First-principles data

HfZr2Ni3PdAs4 (space group Pm)
functional: r2SCAN
elastic stiffness C11: 206 GPa
elastic stiffness C12: 99.3 GPa
elastic stiffness C13: 96.4 GPa
elastic stiffness C22: 224 GPa
elastic stiffness C23: 110 GPa
elastic stiffness C33: 254 GPa